DFT results

We ran DFT-r2SCAN on SrAg6Sn6 (Immm) and found that its Sn–Sn nearest-neighbor distance is 2.92 Å, its minimum silver–tin bond distance d_min is 2.94 Å and its minimum strontium–tin bond distance d_min is 3.36 Å.